Calculations on CuGaO$_6$Ti$_2$ (P4/mmm) with MACE-MPA-0 (machine-learned potential) yield a formation energy of -1.87 eV per atom.